First-principles data

crystal, system, theory, remark, result
clean (110) surface of InP, "Ru atom (bonded to 4 O) of intact adsorbed RuO4, coverage 0.68 per nm²", PBEsol ΔSCF on r2SCAN+rVV10 geometries, "its lab check passed, but had no case like this; partly dissociated, with a bond stretched by over 18%; its calibration, in a metal, may not carry over; at best metastable, as a reacted form is lower; less sure, as electrons probably drifted into a level that the hole pulls down; less sure for a transition metal in a compound", "core-level Ru 3d5/2 binding energy (from the vacuum level of the adsorbate-free surface, calibrated to one measured line) 286.46 eV"
bare Ru(0001), "surface Ru atom (bonded to 9 Ru, and to 2 C of the adsorbate; 0.1 Å above the adsorbate-free surface's top heavy atom; one of 2 alike) beside intact adsorbed RuCp2, coverage 0.99 per nm²", PBEsol ΔSCF on r2SCAN+rVV10 geometries, "its lab check passed, but had no case like this; partly dissociated, with a bond stretched by over 18%", "core-level Ru 3d5/2 binding energy (from the Fermi level, calibrated to one measured line) 279.75 eV; core-level Ru 3d5/2 binding-energy shift (relative to the substrate's own line) -0.25 eV"
bare Co(0001) surface, "Ru atom (bonded to 8 C, and to 3 Co of the surface) of intact adsorbed (benzene)(1,3-cyclohexadiene)ruthenium, coverage 1.19 per nm²", r2SCAN ΔSCF on r2SCAN+rVV10 geometries, "its lab check passed, but had no case like this; partly dissociated, with a bond stretched by over 18%; its calibration, in a metal, may not carry over; less sure for a transition metal in a compound", "core-level Ru 3d5/2 binding energy (from the Fermi level, calibrated to one measured line) 279.84 eV"
bare Al(111) surface, "Ru atom (in C5H5Ru; bonded to 5 C, and to 4 Al of the surface) of the adsorbed product of the step RuCp2 → Ru(C5H5)* + C5H5*, coverage 0.91 per nm²", RPBE ΔSCF on r2SCAN+rVV10 geometries, "its lab check passed, but had no case like this; its calibration, in a metal, may not carry over; the product may have lower forms; less sure for a transition metal in a compound", "core-level Ru 3d5/2 binding energy (from the Fermi level, calibrated to one measured line) 279.39 eV"
α-cristobalite SiO₂(101) slab with single (Q3) silanols at a coverage of 4.9 nm⁻², "Ru atom (in a molecule with no bond to the surface; bonded to 8 C) of intact adsorbed RuCpEt(CO)2, coverage 0.61 per nm²", r2SCAN ΔSCF on r2SCAN+rVV10 geometries, "its lab check passed, but had no case like this; its calibration, in a metal, may not carry over; less sure for a transition metal in a compound", "core-level Ru 3d5/2 binding energy (from the vacuum level of the adsorbate-free surface, calibrated to one measured line) 287.55 eV"
bare Ir(111), "Ru atom (in O3Ru; bonded to 3 O, and to Ir of the surface) of the adsorbed product of the step RuO4 → RuO3* + O*, coverage 0.98 per nm²", r2SCAN ΔSCF on r2SCAN+rVV10 geometries, "its lab check passed, but had no case like this; its calibration, in a metal, may not carry over; the product may have lower forms; less sure for a transition metal in a compound", "core-level Ru 3d5/2 binding energy (from the Fermi level, calibrated to one measured line) 281.98 eV"